Computed values

formula & symmetry & system & method & remark & result & experimental value \\
\hline
VGeO4 & I-4 & - & r2SCAN & - & largest local magnetic moment (spin contribution) 0.798 Bohr magnetons & - \\
MgP2Pd5Y & P4/mmm, #123 & neutral vacancy on the Mg sublattice (V(Mg)), 36-atom simulation cell, with respect to the elemental phases & SevenNet-0 (machine-learned potential) & - & formation energy E_f 2.6 eV & - \\
inverse Heusler FeGaMn2 & F-43m, #216 & (110) surface plane, 8.0-Å-thick slab & PBEsol & doubtful & mean nearest-neighbour distance 2.393 Å; film thickness t from the outermost nuclear positions 6.609 Å; min. internuclear distance 2.338 Å & - \\
Se3V2 & P-1, #2 & (010) surface plane, 13.2-Å-thick slab & PBEsol+DMFT & not the ground state & largest lasting magnetic moment of any d shell in the paramagnetic regime 2.353 Bohr magnetons; largest instantaneous d-shell moment m_inst 2.683 Bohr magnetons & - \\
Nb4O5 & P4_2/nmc, #137 & As substitutional on O (As(O)) (site 2 of 2), substituted fraction x = 1/20 & r2SCAN & - & DOS within ~0.4 eV of EF 0.289 states/eV per atom & - \\
3R-MoS2 & R3m & Rh substituting for Mo, 14.3% Rh & r2SCAN+rVV10 & doubtful: the moment doesn't fit the electron count, so bands are partly filled on this k-mesh & total spin moment ms of the cell 1.11 Bohr magnetons; largest local magnetic moment (spin contribution) 0.286 Bohr magnetons & - \\
AsCaCu & P-6m2, #187 & (11-20) surface plane, 10.2-Å-thick slab & mBEEF & doubtful: the gap is so narrow that the bands may be crossed or inverted & calculated minimum direct energy gap 0.028 eV & - \\
alpha-Cl2Mg & R-3m, #166 & sheet, 4-layer-thick film & PBEsol+D3 & - & calculated energy band gap 5.6 eV & bulk Cl2Mg (R-3m): band gap = 9.2 eV \\
C2N3Ta4W & P3m1, #156 & vanadium substitutional on Ta (site 2 of 4), substituted fraction x = 1/16 & PBEsol & - & substitution energy 0.3 eV & - \\
Ni3Sb & Pm-3n, #223 & neutral Sb antisite on the Ni site (Sb(Ni)), 32-atom simulation cell & r2SCAN & - & DOS within ~0.4 eV of EF 0.779 states/eV per atom & - \\
Tl2SeI4 & I4/mmm & - & HISS & - & electron effective mass 0.46 m₀ & - \\
HfMoZr & I4mm, #107 & - & MACE-MPA-0 (machine-learned potential) & - & second-order elastic constant C44 28.21 GPa; ν (Hill average) 0.378; longitudinal acoustic velocity (polycrystalline average) 3.983 km/s; shear sound speed (polycrystalline) 1.766 km/s; Debye temperature from elastic constants 217.4 K & - \\